| crystal | symmetry | method | result |
|---|---|---|---|
| Pt2ZrSi | Cmcm | r2SCAN | average partial charge on platinum by Bader partitioning -1.27 e; average partial charge on zirconium by Bader partitioning 1.84 e; average partial charge on silicon by Bader partitioning 0.70 e |
| NiNb2O6 | P-1 | r2SCAN+U | bulk-to-shear modulus ratio 1.85; v_l 5.73 km/s; S-wave velocity V_S 3.21 km/s; average speed of sound 3.57 km/s; Debye temperature 460 K; κ_ph,min 1.3 W/m-K |